DFT results

With r2SCAN, we obtain for an ordered alloy with Sb substituting for 1 of 4 As atoms in GaAs (F4̄3m) (neutral Ga₄As₃Sb supercell, space group P4̄3m) (remark: good to about 1 Å³) a volume change per Sb atom relative to the pure host of 11.9 Å^3.